Within r2SCAN+rVV10, CsOsTeO$_{6}$ in #91 is found to have a density ρ of 6.91 g/cm3, a formation energy with respect to competing phases of -30 meV atom⁻¹ and an E$_{coh}$ of 4.62 eV/atom.